First-principles data

Zr₃TiSe₄Te₄, 2D sheet by PBE+SOC (remark: doubtful) -> work function 4.85 eV